First-principles data

Mg7Zn2Fe21O39N in P1
functional: HSE06 hybrid DFT
calculated electronic band gap: 2.05 eV

Sc2Te3 in R-3c
functional: r2SCAN meta-GGA
calculated electronic band gap: 0.67 eV